Simulation summary

SiO2/Si(001) interface, O atom (bonded to 2 Si at 1.60 to 1.62 Å with an angle of 143°; 3.8 Å from the defect's centre; 0.1 Å into the Si from the interface) at N on Si's site with added H (charge 0; 3.5 Å into the Si from the interface) in a stack | PBEsol ΔSCF on HSE06 geometries (remark: atoms' shifts narrowly missed their lab check; one small model of the interface; includes this model's interface dipole) | O 1s chemical shift from the average binding energy in the bulk-like region of the amorphous SiO2 in the absence of the defect: -1.03 eV | initial-state term of the O 1s XPS chemical shift, measured from the mean peak position within the amorphous SiO2 layer of the model without the defect: -0.18 eV | O 1s binding energy shift arising from final-state effects, relative to the average line inside the amorphous SiO2 in the absence of the defect: -0.85 eV
In-doped wurtzite Ga0.75Sc0.25N with In on 12.5% of cation sites, zero stress, one Ga30Sc12In6N48 special quasirandom structure (SQS) | r2SCAN+rVV10 | mean Z*⊥(Ga), perpendicular to c: 2.71 e | mean Z*zz of Ga (z ∥ c): 2.81 e | mean Z*⊥(In), perpendicular to c: 2.77 e | mean Z*zz of In (z ∥ c): 2.93 e | mean Z*⊥(Sc), perpendicular to c: 3.01 e | mean Z*zz of Sc (z ∥ c): 3.29 e
amorphous In-Ga-Zn-O (In:Ga:Zn = 4:2:3), O atom (bonded to 2 In and 2 Ga at 1.84 to 2.43 Å), defect-free quenched configuration #5 | LAK on r2SCAN geometries (remark: such values missed their lab check; a learned potential made the glass) | nuclear quadrupole coupling constant C_Q of ¹⁷O: -2.45 MHz
Si(100)-(2×1), with one H on each dimer atom, inhibitor layer of ethanol (bound by EtOH → C2H5O* + H*, opening a bond of the surface), 1.18 nm² cell, 0.8 molecules per nm² | r2SCAN+rVV10 (remark: this layer may not form) | mean O–Si bond distance between adsorbate and surface: 1.65 Å | average Bader charge on each molecule's largest adsorbed fragment: -0.84 e | μ_cell(inhibited) − μ_cell(uninhibited), positive for the positive end outward: 0.18 e Å
Ta (Im-3m), randomly placed interstitial B atoms, 3.0 per 100 lattice sites | PBEsol | d_min(B–B): 3.24 Å | d_min(B–Ta): 2.08 Å | d_min(Ta–Ta): 2.64 Å
amorphous InZnO_x (In/Zn = 1/3), In atom (bonded to 5 O; 3.23 Å from the defect) at an O vacancy (charge +2; the missing O was bonded to 2 In and 2 Zn; nearest metals In at 2.2 Å, Zn at 2.5 Å, Zn at 2.5 Å, In at 2.7 Å and In at 3.2 Å) | r2SCAN (remark: such values missed their lab check, which had only other elements; a learned potential made the glass) | C_Q (e²qQ/h) of ¹¹⁵In: 106 MHz | asymmetry parameter of the nuclear quadrupole interaction: 0.34
a single Si adatom on graphene | r2SCAN+rVV10 (remark: not checked against measurements) | ΔE_ads from the free atom (negative = exothermic): -0.541 eV
Er-substituted polar orthorhombic HfO2 with Er on 6.25% of cation sites and 1.56% of the O sites vacant to compensate it, (111) film, -2% biaxial strain, Hf30Er2O63 SQS cell, single domain, axis 1 = long axis, axis 3 ∥ P (fluorite reference) | r2SCAN+rVV10 (remark: not checked against measurements) | elastic stiffness coefficient c11 (Voigt notation): 434 GPa | elastic stiffness coefficient c22 (Voigt notation): 414 GPa | elastic stiffness coefficient c33 (Voigt notation): 403 GPa | elastic stiffness coefficient c23 (Voigt notation): 143 GPa | elastic stiffness coefficient c13 (Voigt notation): 145 GPa | elastic stiffness coefficient c12 (Voigt notation): 184 GPa
moly disilicide (MoSi2) (No. 139), unsupported (001) film with a thickness of 1.17 nm, made, slab of 9 atomic layers cleaved to leave Si 1.29 Å above the underlying Mo plane on each face | r2SCAN (remark: not checked against measurements) | E − E_bulk per atom at 0 K: 0.350 eV atom⁻¹ | excess energy per unit nominal surface area at 0 K: 2.46 J m⁻²
breakdown of SiF3CH3 already adsorbed on ruthenium (0001) into CH3* and SiF3* | harmonic transition-state theory on r2SCAN+rVV10//rev-vdW-DF2 (remark: the same calculation in rev-vdW-DF2 missed its lab check on barriers) | log10 of the forward rate constant in s⁻¹ at 200 °C: 5.5 | log10 of the forward rate constant in s⁻¹ at 300 °C: 6.4 | log10 of the forward rate constant in s⁻¹ at 400 °C: 7.1 | log10 of the site-normalized backward rate constant in s⁻¹ at unit coverages, 300 °C: -2.0 | log10 of the reaction probability per incident gas molecule at 300 °C: -5.3
N at the coincidence boundary between W (001) and TiN (001), lowest-energy interstitial site, 1 solute per 0.80 nm², 8:9 surface-cell coincidence, twist 45°, TiN strain -0.2% and -0.2% | r2SCAN (remark: not checked against measurements; an idealized interface, with no sites tried inside the TiN) | energy change on moving the solute from an interstitial site in bulk W to the segregation site: -3.39 eV
monoclinic HfO2 (P21/c), As on O's site, on the O site with 4 Hf neighbours at a mean 2.20 Å, net spin 1 μB at charge +4 and 0 μB at charge +3 | HSE06 (remark: it has rearranged away from the named sites; one charge is never the lowest (negative U); an unsure charge correction; such values missed their lab check) | relaxation energy in charge state +4, from the equilibrium geometry of charge state +3: 0.89 eV | S (q = +4, from the q = +3 geometry): 24 | effective harmonic phonon energy of the q = +4 potential energy curve in the +4/+3 configuration coordinate diagram: 29 meV | relaxation energy in charge state +3, from the equilibrium geometry of charge state +4: 0.93 eV | S (q = +3, from the q = +4 geometry): 25 | effective harmonic phonon energy of the q = +3 potential energy curve in the +4/+3 configuration coordinate diagram: 30 meV
electron-attachment-induced CO loss from gas-phase MnH(CO)3 giving MnH(CO)2⁻ | CCSD(T)//ωB97X-D3(BJ) (remark: not checked against measurements; some of this molecule's thresholds have a large triples correction; a ground state's spin is unsure; spin-contaminated) | reaction threshold energy from thermochemistry at 0 K: -0.34 eV
gas-phase dissociative electron attachment e⁻ + GaH2(NEt2) → GaH2 + NEt2⁻ | PBE0-D3(BJ)//ωB97X-D3(BJ) (remark: not checked against measurements) | reaction threshold energy from thermochemistry at 0 K: 2.66 eV
As-doped 2H-MoSe2 (P63/mmc, 6.25% of Se sites substituted, 2.0×10²¹ cm⁻³), bulk layered compound, periodic impurities in the neutral charge state, lattice vectors from r2SCAN+rVV10 before doping, SOC off | LAK on r2SCAN+rVV10 geometries (remark: the same calculation in HSE06 missed its lab check; the sampled k-points may miss some valleys) | Drude effective mass of the pure host with as many valence-band holes on a homogeneous negative background: 1.07 m_0 | unscreened plasma energy of the undoped host at the same hole concentration with a jellium background: 1.61 eV
Sn-O bond breaking by F⁻(aq) in SnO2 modeled as a Sn(OH)3-OSn(OH)3 cluster, 6 additional explicit H₂O, etchant at 1 mol L⁻¹, path starting with binding of the new group at the metal center | ωB97M-V/SMD//B3LYP-D4 (remark: this method missed its lab check; rough, as its top isn't a saddle; a lower path may exist; the metal has fewer neighbors than in many solids, so may react far more easily than its film; the metal may hold too few waters; ωB97M-V's barriers on metals are below measured ones; forms with a further bridge, which can be much lower, were left out) | in vacuo electronic energy contribution to the free energy of activation at 25 °C: 112.4 kJ mol⁻¹ | implicit solvation contribution to the free energy barrier at 25 °C: -20.9 kJ mol⁻¹ | zero-point correction to the Gibbs free energy barrier at 25 °C: -4.3 kJ mol⁻¹ | thermal contribution to the activation enthalpy (excluding zero-point energy) at 25 °C: 0.7 kJ mol⁻¹ | entropy term (-TΔS) of the free energy barrier at 25 °C: -3.3 kJ mol⁻¹
a-InGaZnO4 at a low density of 4.75 g/cm³, In atom (neighbours O at 2.09, 2.10, 2.12 and 2.40 Å; nearest metal Ga at 3.17 Å; 2.31 Å from the defect) with the most spin in its sphere at an O vacancy (charge +1; the missing O was bonded to 3 In; nearest metals In at 2.2 Å, In at 2.3 Å, In at 3.0 Å, Zn at 3.2 Å and In at 3.7 Å) | r2SCAN (remark: not checked against measurements; a learned potential made the glass; this method's Ga and In couplings were 30 to 70% too small in two measured radicals; the isotropic part lacks core polarization; this form is never the stable one in HSE06) | ¹¹⁵In hyperfine tensor average (Axx + Ayy + Azz)/3: 1983 MHz | principal hyperfine parameter Aii of ¹¹⁵In (smallest in magnitude): 1945 MHz | middle eigenvalue of the In-115 hyperfine matrix (ordered by magnitude): 1950 MHz | principal hyperfine parameter Aii of ¹¹⁵In (largest in magnitude): 2053 MHz
calcium nickel nitride (CaNiN) (No. 131), (111) single crystal, transport along [1-10], fully diffuse surface scattering (p = 0) | r2SCAN + a Boltzmann size-effect model (remark: not checked against measurements; its bulk resistivity comes from a calculation that missed its lab check) | resistivity at 295 K for a film thickness of 5 nm: 21.5 μΩ cm | resistivity at 295 K for a film thickness of 10 nm: 12.3 μΩ cm | resistivity at 295 K for a film thickness of 20 nm: 7.38 μΩ cm
gaseous NbCl5, name: niobium pentachloride | ωB97X-D3(BJ) | Hirshfeld charge of the niobium atom: 0.74 e | least positive Hirshfeld partial charge among the chlorine atoms: -0.18 e | max. Hirshfeld charge on one Cl atom: -0.12 e
aluminium antimonide (AlSb) (No. 216), 30-degree Shockley partial, Burgers vector 1/6⟨112⟩, line along ⟨110⟩, glide plane (111), core structure: glide set, with its core atoms paired along the line, dipole array with cores 21 Å apart | dielectric-dependent r2SCAN hybrid on r2SCAN geometries (remark: not checked against measurements) | total energy per unit length of dislocation line, E_core + Eel + ESF, Al/Sb core average: 0.333 eV/Å
N interstitial in a monoclinic HfO2(010) stack sandwiched between TiN(001) electrodes, with 7.5 more O atoms per nm², 9.4×10¹³ defects/cm² in the electrode's outermost atomic layer at interface 1 | LAK (remark: one site in one model) | qB(N), the net Bader charge: -1.00 e
CH3CHCH adsorbed at the Ni-terminated (100) face of δ-Ni2Si, with axes b < a < c | rev-vdW-DF2 | Bader net charge Q_ads: -0.73 e | work function change upon adsorption at one adsorbate per 1.05 nm²: -0.41 eV | highest harmonic wavenumber of the adsorbate: 3020 cm-1
amorphous In-Ga-Zn oxide (In:Ga:Zn = 1:3:6), Zn atom (bonded to 4 O; 2.57 Å from the defect) at interstitial H (charge -1; as a hydroxyl; nearest metals Zn at 2.4 Å, Zn at 2.4 Å, Zn at 2.6 Å, Zn at 2.7 Å and In at 2.7 Å) | r2SCAN (remark: not checked against measurements; a learned potential made the glass; it may ionize in a larger cell; metals trap two of the electrons, and in HSE06 such forms are almost never as stable as charge +1; without the cell's charged background, about 0.2 eV higher per unit of positive charge; with the core hole its sign may differ) | Zn 1s XPS binding energy shift (initial-state approximation) referenced to the mean of all Zn sites in the defect-free film: 0.17 eV | Zn 1s binding energy shift without final-state effects, relative to the same atom in the absence of the defect: -0.06 eV
amorphous solid Zr4Al3, liquid-quenched | LDA on PBEsol geometries (remark: a learned potential made the glass) | DOS at the Fermi level: 0.84 states/(eV atom) | energy above the P6/mmm crystal: 0.219 eV/atom